Calculated properties

[DFT (r2SCAN)] Mn3Co2PtIr2 intermetallic (Fmm2, No. 42), at the lattice parameters of Mn3Co2PtNi2 (remark: doubtful: it relaxed to a cell whose proportions differ from the given one's by over 8%): average DOS within approximately ±0.4 eV of the Fermi level = 0.851 states/eV per atom, largest local magnetic moment (spin contribution) = 3.584 μB
[MS1] Y6As2SbBi3 (C2/m, No. 12), -1.5% strain applied along the [100] axis: average DOS within approximately ±0.4 eV of the Fermi level = 0.148 states/eV per atom
[hybrid DFT (HSE06)] NiTi (P-3), +2% biaxial strain in the (0001) plane, other dimensions held: average DOS within approximately ±0.4 eV of the Fermi level = 0.660 states/eV per atom
[DFT (r2SCAN)] Pd3NiAu2 intermetallic (P4/mmm, No. 123), ferromagnetic (001) planes stacked antiferromagnetically: average DOS within approximately ±0.4 eV of the Fermi level = 0.690 states/eV per atom, largest local magnetic moment (spin contribution) = 1.106 μB